{"compound": "tetragonal CaZnSi₂N₄", "space_group": "I-4", "method": "PBEsol", "electron effective mass [electron masses]": 0.34}